DFT results

DFT-PBEsol predicts that InYN2 (R-3m) (external pressure of 1.5 GPa) has a cell volume per atom of 13.3 Å3/atom.
PET-OMat-S (machine-learned potential) predicts that YSc (R-3m) has a cell volume per atom of 28.3 Å3/atom.